First-principles data

a-InGaZnO (In:Ga:Zn = 4:1:1), O atom (bonded to 3 In and 1 Zn; to 2 In and 1 Zn without the defect; 3.84 Å from the defect) at interstitial H (charge -1; as H on metal; nearest metals In at 1.8 Å, In at 2.5 Å, In at 2.9 Å, Zn at 3.3 Å and Zn at 3.5 Å) / r²SCAN (remark: such values missed their lab check; a learned potential made the glass; usually not the lowest form at this charge; includes a lasting rearrangement of the glass) / ¹⁷O QCC (C_Q): -2.83 MHz / quadrupolar asymmetry parameter ηQ: 0.32
gaseous GaMe2(dmae), name: (2-dimethylaminoethoxo)dimethylgallium / ωB97M-V//ωB97X-D3(BJ) / O 2p character of the orbital vacated on vertical ionization: 52 % / C 2p character of the orbital vacated on vertical ionization: 31 % / H 1s character of the orbital vacated on vertical ionization: 9 % / root-mean-square (RMS) radius of the orbital from which the electron is removed in vertical ionization: 2.0 Å
a Si dangling bond (backed by three N) with P in place of the Si near the interface of SiO2 on Si3N4, 2.0 Å into the amorphous Si3N4 from interface 1 / r²SCAN (remark: one site in one model; not checked against measurements) / passivation reaction energy (negative if exothermic) exchanging atoms with black P and Si (Fermi level at mid-gap of amorphous Si3N4): 0.09 eV
substitutional F on the O site in amorphous Ga-Zn-O (Ga:Zn = 1:5) / DD-PBE0 (remark: a learned potential made the glass; not checked against measurements; some of its traps are shallow in r2SCAN, and may ionise in a larger cell) / σ of ε(+1/-1) over sites: 0.26 eV